Q: What does r2SCAN give for ordered Mg0.75Zn0.25Se (P-43m)?
A: The heat of formation is -1.30 eV per atom.